Calculated properties

formula	space group	case	functional	remark	result
rhombohedral perovskite lanthanum aluminum oxide	-	Ta in an interstitial position	r2SCAN	the spin is unsure; a lower state may be missing; the guest may have taken a host atom's site; this charge state isn't settled	local moment on the Ta atom (charge +4, in its PAW sphere) 0.02 μB
Zn4SeS3	P-43m	Ta in an interstitial position, ordered alloy	r2SCAN	the spin is unsure; a lower state may be missing	local moment on the Ta atom (charge +2, in its PAW sphere) 1.68 μB; local moment on the Ta atom (charge +1, in its PAW sphere) 1.21 μB